Computed values

| Crystal | Symmetry | Case | Functional | Remark | Result | experimental value |
|---|---|---|---|---|---|---|
| theta-Al2O3 | #12 | -1.5% biaxial strain in the (001) plane | HSE06@PBE | - | theoretical energy band gap 6.7 eV | unstrained Al2O3 (θ, C2/m): band gap 7.4 eV |
| Sc4AlGaN6 | C2/m | +2.4% biaxial strain in the (001) plane | PBEsol | without LO-TO splitting | highest-frequency Γ mode without LO–TO splitting 631 cm-1 | - |
| AlB3N2P2 | #156 | - | GLLB-SC | doubtful: the gap is so narrow that the bands may be inverted | harmonic mean of the directional hole effective masses 0.103 mₑ | - |
| Cu3Au-type Pt3Cd | - | - | AM05 | doubtful | average v_F 3.876 10⁵ m/s | - |
| Co3Al | P-3m1 | - | PBE | not the ground state | heat of formation -0.1 eV/atom | - |
| wurtzite BeTe | - | - | RPBE | - | mean atomic volume 23 A^3/atom | - |
| Sc3GaO6 | #146 | - | LDA | - | mean atomic volume 11 A^3/atom | - |
| Sc2InAlO6 | #146 | - | MACE-MPA-0 (machine-learned potential) | without LO-TO splitting | highest-frequency Γ mode without LO–TO splitting 634 cm-1 | - |